DFT results

1. Y2TiIr3Si4 (P-4m2): r2SCAN absorption of a small sphere in water (400 to 700 nm) 19 μm²/μm³, absorption of a small sphere in water (700 to 1350 nm) 6.1 μm²/μm³